DFT results

Crystal, Case, Method, Remark, Result
OH-terminated amorphous SiO2 (4.1 OH/nm²), "reaction O-H* + SiH3(NSi2H6) → O-SiH2(NSi2H6)* + H2 (first ligand exchange), 1.45 nm² cell", RPBE//r2SCAN+rVV10, not checked against measurements; one patch of a glass that a learned potential made, "E_ads before reaction (negative = bound) 0.57 eV; reaction energy ΔE, separated reactants → separated products -0.67 eV; E_rxn at the most stable site found (separated products vs. separated reactants) -0.56 eV; E_rxn with the gaseous product still adsorbed, relative to the separated reactants -0.67 eV; energy cost of desorbing the gaseous product from the surface -0.01 eV"
"Cl-terminated Si0.5Ge0.5(001)-(2×1), pseudomorphically strained to Si (−2.0%)", "reaction GeH4(g) + Cl* → H* + GeH3Cl(g) (exchange with a surface group; the two bonds swap partners) at a surface Si atom, 2.36 nm² cell", ωB97M-V//r2SCAN+rVV10 with a CCSD(T) cluster correction, not checked against measurements; one random arrangement of the alloy, "E_ads before reaction (negative = bound) -0.14 eV; reaction energy ΔE, separated reactants → separated products 0.24 eV; E_rxn with the gaseous product still adsorbed, relative to the separated reactants 0.05 eV; energy cost of desorbing the gaseous product from the surface 0.19 eV"
"Si(100)-(2×1), with one F on each dimer atom", "etch step (*Si)2(*SiF)SiF + MeOH(g) → (*Si)2(*SiF)Si(OCH3) + HF(g) (MeOH replacing F), 1.18 nm² cell", HSE06-D3(BJ)//r2SCAN+rVV10 with a ωB97M-V cluster correction, not checked against measurements, adsorption energy E_ads before reaction (negative = exothermic) -0.52 eV; overall reaction energy (isolated reactants to isolated products) 0.12 eV; energy of reaction from infinitely separated reactants to surface-bound products prior to desorption -0.38 eV; energy required to desorb the volatile reaction product 0.51 eV
H-covered Ge(111), "reaction SiH2Cl2(g) + H* → SiHCl2* + H2(g) (exchange with a surface group; the two bonds swap partners) at a surface Ge atom, 1.25 nm² cell", RPBE//r2SCAN+rVV10, not checked against measurements, "E_ads before reaction (negative = bound) 0.22 eV; reaction energy ΔE, separated reactants → separated products 0.09 eV; E_rxn with the gaseous product still adsorbed, relative to the separated reactants 0.10 eV; energy cost of desorbing the gaseous product from the surface -0.01 eV"